DFT results

Q: What does GGA-PBEsol give for the band of the torsion of OH bonded to Si (mixed with the motion of the slab's own bonds; skeletal bend at Si bonded to four O; 5 modes per cell) on α-quartz SiO2(10-10) with 7.6 vicinal silanols per nm² (1.3 nm² cell) (remark: such values missed their lab check in r2SCAN+rVV10; less sure, as it couples to atoms that were held)?
A: The harmonic wavenumber (intensity-weighted mean) is 829 cm-1.

Q: What does rev-vdW-DF2 give for the band of the bend of SiH bonded to three Si (6 modes per cell) at the reacting site after the step SiH2Cl2(g) → SiHCl2* + H* (at two neighbouring top atoms (bare Si and bare Si)) on otherwise H-covered Si(111) (1.2 nm² cell) (remark: the product may have lower forms)?
A: The harmonic wavenumber (intensity-weighted mean) is 605 cm-1.